{"compound": "the aqueous cleavage of the Si-N bond of Si(NH2)(OH)2-NH2 (a cluster model of silicon nitride) by HF", "system": "3 further explicit waters, etchant at 1 mol/L, an alternative to the lowest path found, associative path", "method": "ωB97M-V/SMD//B3LYP-D4", "remark": "this method missed its lab check; ωB97M-V's Si-N barriers are far below those from measured etch rates", "Gibbs energy barrier at 25 °C (largest rise from the reactants or any minimum reached first) [kJ/mol]": 31.3}